Simulation summary

Q: What does SevenNet-l3i5 (machine-learned potential) give for the (001) surface of Sc2ZrN3 in Immm (14.3 Å film)?
A: The surface energy per unit area is 1.97 J m⁻².

Q: What does PBEsol give for the (100) surface of SrAg2GaSi in I4mm (8.9 Å thin film)?
A: The surface energy per unit area is 0.99 J m⁻².

Q: What does HSE06 give for the (11-20) surface of SrNi2F6 in P-31m (5.2 Å thin film)?
A: The surface energy per unit area is 0.56 J m⁻².

Task: estimate the r2SCAN result for the (010) surface of ordered Zr0.4Ti0.6N in Immm (8.8 Å thin film).
Answer: surface energy per unit area 1.50 J m⁻²